At the LDA level, gallium aluminum oxide (GaAl3O6) (R-3, rhombohedral) (R-3 site ordering, fraction of unlike pairs = 50%) (remark: doubtful: it includes the strain energy of another functional's geometry) shows an energy relative to the R3 ordering of 3.794 meV atom⁻¹.